Simulation summary

In4BiSb3 [I4mm] by vdW-DF-cx -> density of states within about 0.2 eV of the Fermi level 0.328 states/eV per atom
trigonal SnAl2Rh2 [#164], at the lattice parameters of Rh2In2Sn by MS-PBEl -> density of states within about 0.2 eV of the Fermi level 0.476 states/eV per atom
tetragonal In2ScBa [#123] by HSE06 hybrid DFT -> density of states within about 0.2 eV of the Fermi level 0.588 states/eV per atom, mean Fermi velocity 5.062 10⁵ m/s
monoclinic In2BiSbTe6 [#8], strained +6.75% in shear between [100] and [010] by r2SCAN+D3(BJ) (remark: doubtful: the k-mesh, or the interpolation on it, may be too coarse) -> density of states within about 0.2 eV of the Fermi level 0.071 states/eV per atom